Simulation summary

Calculations on Hf-site Zn near the a-HfO<sub>2</sub>/a-InGa<sub>3</sub>Zn<sub>2</sub>O<sub>8</sub> interface (within a-HfO<sub>2</sub>, 1.0 Å beyond interface 1, first shell of 5 O) with HSE06 (remark: one site in one model; involves a charge at which the stack's own anions bond to each other; not converged with the cell's size; this method missed its lab check) yield a thermodynamic transition level ε(0/-2) relative to the valence band maximum of amorphous InGa<sub>3</sub>Zn<sub>2</sub>O<sub>8</sub> of 2.01 eV, a separation between the amorphous InGa<sub>3</sub>Zn<sub>2</sub>O<sub>8</sub> conduction-band edge and the 0/-2 trap level, E<sub>C</sub> − E<sub>t</sub> of 0.85 eV, a thermodynamic transition level ε(0/-2) relative to the valence band maximum of amorphous HfO<sub>2</sub> of 1.46 eV and a separation between the amorphous HfO<sub>2</sub> conduction-band edge and the 0/-2 trap level, E<sub>C</sub> − E<sub>t</sub> of 4.09 eV.